{"formula": "RbPbBiF6", "sg": "P3, no. 143", "xc": "DFT (r2SCAN)", "volumetric mass density [g/cm^3]": 7.15, "E_coh per atom [eV atom⁻¹]": 3.93}
{"formula": "Mn(NH3)S", "sg": "P21/m, no. 11", "xc": "r²SCAN+rVV10", "maximum local magnetic moment [Bohr magnetons]": 3.88, "spontaneous magnetization [T]": 0.00, "energy of the lowest non-ferromagnetic order relative to the ferromagnetic state [meV per magnetic atom]": -220.5}
{"formula": "CeMgF6", "sg": "Fm-3m", "xc": "hybrid DFT (HSE06)", "calculated minimum direct energy gap [eV]": 5.26}
{"formula": "NaAg2F6", "sg": "P1", "xc": "hybrid DFT (HSE06)", "calculated minimum direct energy gap [eV]": 2.10, "volumetric mass density [g/cm^3]": 3.99}
{"formula": "BaCdZnBi2", "sg": "Pnma, no. 62", "case": "treated as non-magnetic", "xc": "DFT (r2SCAN)", "formation enthalpy [eV atom⁻¹]": -0.5}
{"formula": "HgAsO3", "sg": "P-31m", "xc": "hybrid DFT (HSE06)", "calculated band gap [eV]": 2.5}
{"formula": "Na5Fe3O8", "sg": "P43212", "xc": "DFT (r2SCAN)", "formation enthalpy [eV atom⁻¹]": -1.7}
{"formula": "Ra2TiPoO6", "sg": "I4mm, no. 107", "xc": "r²SCANh", "total magnetic moment per atom [Bohr magnetons per atom]": 0.0}
{"formula": "Mn2FeMoO6", "sg": "P1, no. 1", "xc": "r²SCAN+U", "formation enthalpy [eV atom⁻¹]": -1.9}
{"formula": "BeCoTe2O6", "sg": "P21, no. 4", "xc": "r²SCAN+U", "volumetric mass density [g/cm^3]": 5.17, "energy relative to competing phases [meV per atom]": 79}
{"formula": "PbNbS2", "sg": "P63/mmc, no. 194", "xc": "DFT (r2SCAN)", "calculated band gap [eV]": 0.0}
{"formula": "Li4GdHg4", "sg": "I4/mmm, no. 139", "xc": "DFT (r2SCAN)", "total magnetic moment per atom [Bohr magnetons per atom]": 0.9}
{"formula": "LaI3", "sg": "P63/mmc, no. 194", "xc": "HSE06+D3", "calculated minimum direct energy gap [eV]": 2.40, "volumetric mass density [g/cm^3]": 4.58, "energy relative to competing phases [meV per atom]": 177, "measured": "LaI3 (Cmcm): density 5.63 g/cm³"}
{"formula": "KLaHf2S6", "sg": "C2/m, no. 12", "xc": "DFT (PBEsol)", "V/N [Å3/atom]": 29}
{"formula": "Mg3NF3", "sg": "Pm-3m", "xc": "hybrid DFT (HSE06)", "formation enthalpy [eV atom⁻¹]": -2.7}
{"formula": "Y2Pt3Zn", "sg": "P63/mmc, no. 194", "xc": "DFT (r2SCAN)", "formation enthalpy [eV atom⁻¹]": -1.1}